Crystal; System; Method; Remark; Result
SiF2I2 adsorbed on Si-terminated Mo3Si(110); -; rev-vdW-DF2; some starts fell apart, so it may be short-lived; "minimum Si-Si bond length between adsorbate and surface 2.39 angstrom; shortest adsorbate-to-substrate I–Mo bond distance 2.89 angstrom; internal F-Si bond length of the adsorbate 1.61 angstrom; internal Si-I bond length of the adsorbate 2.77 angstrom"
SiHI2 adsorbed on Si-terminated ZrSi2(021) (axes c < a < b); -; rev-vdW-DF2; -; "minimum Si-Si bond length between adsorbate and surface 2.32 angstrom; shortest adsorbate-to-substrate Si–Zr bond distance 2.99 angstrom; shortest adsorbate-to-substrate H–Zr bond distance 2.16 angstrom; internal I-Si bond length of the adsorbate 2.47 angstrom; internal Si-H bond length of the adsorbate 1.56 angstrom"
SiH3SiHSiH3_ad on the mixed Ni–Si termination of NiSi(111) already covered by Si adatoms at an areal density of 2.6 nm⁻²; in-plane cell area 1.16 nm²; rev-vdW-DF2; -; "minimum Si-Si bond length between adsorbate and surface 2.37 angstrom; longest Si-H bond length in the adsorbate 1.50 angstrom; longest Si-Si bond length in the adsorbate 2.36 angstrom"
SiBr2 on the Si-terminated C49-TiSi2(021) surface (a < c < b); -; rev-vdW-DF2; some starts fell apart, so it may be short-lived; "minimum Si-Si bond length between adsorbate and surface 2.39 angstrom; longest Br-Si bond length in the adsorbate 2.28 angstrom"
adsorbed SiCl2 on tetragonal MoSi2(112) (Si termination, 7.3 N/nm² preadsorbed); in-plane cell area 1.24 nm²; rev-vdW-DF2; "the surface itself rearranges; the layer has a lower arrangement that the search missed; may include a further rebuilding of the surface"; "minimum Si-Si bond length between adsorbate and surface 2.39 angstrom; internal Cl-Si bond length of the adsorbate 2.08 angstrom"
Si2 adsorbed on Si-terminated NiSi2(111); -; rev-vdW-DF2; "an adsorbate's atoms are at most weakly bonded to each other; some starts fell apart, so it may be short-lived"; "minimum Si-Si bond length between adsorbate and surface 2.28 angstrom; shortest adsorbate-to-substrate Si–Ni bond distance 2.46 angstrom; r(Si–Si) within the adsorbate 2.92 angstrom"
SiI* on Si-precovered Mo(110), 16.9 Si nm⁻²; in-plane cell area 1.12 nm²; rev-vdW-DF2; the surface itself rearranges; "minimum Si-Si bond length between adsorbate and surface 2.35 angstrom; internal Si-I bond length of the adsorbate 2.49 angstrom"
SiH2CH3* on Si-terminated PtSi(011) (setting with b < a < c); -; rev-vdW-DF2; -; "minimum Si-Si bond length between adsorbate and surface 2.35 angstrom; internal C-H bond length of the adsorbate 1.10 angstrom; internal C-Si bond length of the adsorbate 1.88 angstrom; internal Si-H bond length of the adsorbate 1.50 angstrom"
SiBrI3 adsorbate on the Si termination of TiSi(210) (axis convention b < c < a); -; rev-vdW-DF2; "an adsorbate has partly split; some starts fell apart, so it may be short-lived"; "minimum Si-Si bond length between adsorbate and surface 2.69 angstrom; shortest adsorbate-to-substrate I–Ti bond distance 2.73 angstrom; internal Br-Si bond length of the adsorbate 2.31 angstrom; longest Si-I bond length in the adsorbate 2.98 angstrom"
SiF* on Si-terminated TaSi2(10-12); -; rev-vdW-DF2; -; "minimum Si-Si bond length between adsorbate and surface 2.39 angstrom; shortest adsorbate-to-substrate Si–Ta bond distance 2.65 angstrom; internal F-Si bond length of the adsorbate 1.62 angstrom"
SiH3Cl adsorbed on Si-terminated NbSi2(10-12); -; rev-vdW-DF2; some starts fell apart, so it may be short-lived; "minimum Si-Si bond length between adsorbate and surface 2.63 angstrom; shortest adsorbate-to-substrate Si–Nb bond distance 2.70 angstrom; shortest adsorbate-to-substrate H–Nb bond distance 1.90 angstrom; longest Si-H bond length in the adsorbate 1.70 angstrom; internal Si-Cl bond length of the adsorbate 2.13 angstrom"
SiF2 on the Si(100)-(2×1):H surface, one H on every dimer atom; molecular adsorption, coverage 0.85 nm⁻²; r2SCAN+rVV10; at best metastable, as a reacted form is lower in r2SCAN+rVV10; "minimum Si_ads–Si_surf bond length 2.89 angstrom; largest Δd(Si-F) on adsorption 0.009 angstrom"
SiBrI adsorbed on Sc/Si-terminated ScSi(010) (axes c < a < b); -; rev-vdW-DF2; some starts fell apart, so it may be short-lived; "minimum Si-Si bond length between adsorbate and surface 2.60 angstrom; shortest adsorbate-to-substrate Si–Sc bond distance 2.73 angstrom; shortest adsorbate-to-substrate I–Sc bond distance 3.02 angstrom; internal Br-Si bond length of the adsorbate 2.38 angstrom; internal Si-I bond length of the adsorbate 2.83 angstrom"
surface-bound SiH3SiHSiH3 on silicon-terminated tetragonal WSi2(112); -; rev-vdW-DF2; -; "minimum Si-Si bond length between adsorbate and surface 2.35 angstrom; internal Si-H bond length of the adsorbate 1.50 angstrom; r(Si–Si) within the adsorbate 2.35 angstrom"
Si2* on Si-terminated CoSi2(111); -; rev-vdW-DF2; -; "minimum Si-Si bond length between adsorbate and surface 2.30 angstrom; shortest adsorbate-to-substrate Si–Co bond distance 2.43 angstrom; r(Si–Si) within the adsorbate 2.45 angstrom"
SiCl2* on Si-precovered Rh(111), 15.9 Si nm⁻²; in-plane cell area 1.01 nm²; rev-vdW-DF2; -; "minimum Si-Si bond length between adsorbate and surface 2.40 angstrom; longest Cl-Si bond length in the adsorbate 2.09 angstrom"
SiClI3* on Si-terminated Mo5Si3(110); -; rev-vdW-DF2; some starts fell apart, so it may be short-lived; "minimum Si-Si bond length between adsorbate and surface 2.59 angstrom; shortest adsorbate-to-substrate I–Mo bond distance 2.81 angstrom; internal Cl-Si bond length of the adsorbate 2.12 angstrom; longest Si-I bond length in the adsorbate 2.80 angstrom"